DFT results

* Cd3Sn3SSe5 (P3m1): LAK me* 0.82 m_e